First-principles data

adsorbate-free Cu (111) facet, surface Cu atom (bonded to 9 Cu, and to Cl of the adsorbate; level with the adsorbate-free surface's top heavy atom; one of 4 alike) beside reacted POCl3 (split into Cl2OP (on Cu) and Cl (on Cu)), areal coverage of 1.14 per square nanometer; r2SCAN+rVV10 (remark: other products may be lower); shortest Cu-Cu bond distance: 2.46 Å; largest bonded Cu–Cu distance: 2.59 Å; d(Cu–Cl_ads): 2.35 Å